First-principles data

DFT (PBEsol) predicts that HfSc2PdCu2Zn3 [Amm2] (-1.5% biaxial strain in the (001) plane) has a mean density of states in a window of roughly ±0.2 eV centred on E_F of 0.724 states/eV per atom, a strain energy per atom of 3.526 meV atom⁻¹ and an average in-plane normal stress (+ tensile, − compressive) of -2.299 GPa.